Computed values

When gaseous Se(tBu)2⁻ (doublet, in loosely held pieces, anion of: bis(tert-butyl)selenium) is calculated with ωB97X-D3(BJ) (remark: the ion is at best metastable), the Se partial atomic charge (Hirshfeld) is -0.52 e and the unpaired spin population on selenium from Hirshfeld analysis is 0.01.